{"formula": "TaVN2", "sg": "P-6", "xc": "TPSS", "remark": "doubtful: it includes the strain energy of another functional's geometry", "formation energy [eV per atom]": -1.06}
{"formula": "ordered AlP0.875As0.125", "sg": "Cm", "case": "(010) biaxial strain, ε = -1%", "xc": "PET-OMAD-S (machine-learned potential)", "volume [Å³ per atom]": 21.0}
{"formula": "CaMnGe2O7", "sg": "Ama2", "xc": "PBE+U", "formation energy [eV per atom]": -2.11}
{"formula": "Zr2Mo2InTe8", "sg": "Imm2", "case": "(001) biaxial strain, ε = +1%", "xc": "DFT-PBEsol", "magnetic moment [μB per atom]": 0.00}
{"formula": "WHfS2Te2", "sg": "P-6m2", "xc": "rev-vdW-DF2", "lattice constant a [Å]": 3.522, "lattice constant c [Å]": 13.07, "density [g/cm³]": 8.062, "mean distance to the nearest neighbour [Å]": 2.651, "shortest distance from Hf to its first shell of neighbours [Å]": 2.566, "longest distance from Hf to its first shell of neighbours [Å]": 2.566}
{"formula": "CaMgCl4", "sg": "C2/m", "xc": "PBE+D3(BJ)", "volume [Å³ per atom]": 24.9}
{"formula": "Rb2BrI", "sg": "P4/mmm", "xc": "GW (G₀W₀@LDA)", "calculated band gap [eV]": 6.10}
{"formula": "lepidocrocite (HFeO2)", "sg": "Cmcm", "xc": "WC", "remark": "not the ground state", "magnetic moment [μB per atom]": 1.05}